Calculated properties

V12Mo2SiGe (Fm-3) by OFR2 -> near-Fermi-level density of states (DOS, window half-width ≈ 0.4 eV) 0.932 states/eV per atom, mixing enthalpy with respect to Pm-3 V6MoSi and Pm-3 V6MoGe -0.533 meV per atom
NiV2Se6 (C2/m) by r2SCAN+D3(BJ) -> near-Fermi-level density of states (DOS, window half-width ≈ 0.4 eV) 0.302 states/eV per atom
monoclinic Ba2SrPbSe4 (P2/m), V_Ba^0 (site 2 of 2), 32-atom supercell, elemental reference states by r²SCAN -> defect formation enthalpy ΔHf 7.20 eV
Ti2ZnN (P63/mmc) by HSEsol -> near-Fermi-level density of states (DOS, window half-width ≈ 0.4 eV) 0.346 states/eV per atom